First-principles data

Q: What does PBE give for a 2D form of Bi2Te3 (dibismuth tritelluride)?
A: The electron effective mass is 0.09 m_e.